First-principles data

SnTe5 in P2/m, no. 10 | r²SCAN+rVV10 | shear modulus: 12 GPa | Young's modulus: 33 GPa
Cu16Se3S5 in P1 | r²SCAN | formation energy: -0.17 eV/atom
CaBi2Mn3O11 in Pn-3, no. 201 | SCAN (remark: the magnetic order is undecided) | net magnetic moment: 0.41 μB/atom
CoMn3Mo2N6 in R3m, no. 160 | r²SCAN | volume: 9.6 Å³/atom
Tl2ThTe3 in Fddd, no. 70 | r²SCAN+rVV10 | formation energy: -0.93 eV/atom
Ca2Os3O8 in Cm | r²SCANh | calculated least direct gap: 1.32 eV | density: 8.03 g/cm³
La3Sb5O12 in I-43m, no. 217 | HSE | formation energy: -2.23 eV/atom
ordered SrTe0.5Se0.5 in R-3m, no. 166 | HSE | calculated band gap: 2.51 eV
LiTiRhGe in F-43m, no. 216, H interstitial | the study of a defect (r²SCAN, against HSE06's band edges) | defect's formation energy in mid-gap, under the growth that favours it: 1.87 eV | formation energy of interstitial H⁺ at the valence-band top: 0.93 eV
Ga24NbB7N32 in P1 | HSE | calculated band gap with spin-orbit coupling: 1.52 eV | density: 5.66 g/cm³ | energy above competing phases: 242 meV/atom
HgZn8(OH)Se8Cl in P21/m, no. 11 | HSE06+D3 | formation energy: -0.83 eV/atom
Be12GeSi8B3C9N3 in P63cm, no. 185 | r²SCAN | volume: 8.8 Å³/atom
Lu6Pt14Cu7Be in P-1 | r²SCAN | shear modulus: 66 GPa | Young's modulus: 176 GPa
Sr2(AsO4)Cl in P21/c, no. 14 | r²SCAN | shear modulus: 14 GPa | Young's modulus: 37 GPa
AgCd2GaTe4 in I-42m, no. 121, H interstitial | the study of a defect (r²SCAN+rVV10, against HSE06's band edges) | defect's formation energy in mid-gap, under the growth that favours it: 1.74 eV
GaSn2Sb in I-42d, no. 122, face: (0 0 1) | a learned potential, on slabs that it relaxed and DFT didn't | mean surface energy of the equilibrium shape, from slabs that a learned potential relaxed and DFT didn't: 0.68 J/m² | share of the equilibrium shape on its main form of face, from slabs that a learned potential relaxed and DFT didn't: 64 % | flatness of the equilibrium shape, from slabs that a learned potential relaxed and DFT didn't: 1.04 | elongation of the equilibrium shape, from slabs that a learned potential relaxed and DFT didn't: 1 | sphericity of the equilibrium shape, from slabs that a learned potential relaxed and DFT didn't: 0.94 | share of the equilibrium shape on {001}, from slabs that a learned potential relaxed and DFT didn't: 10 %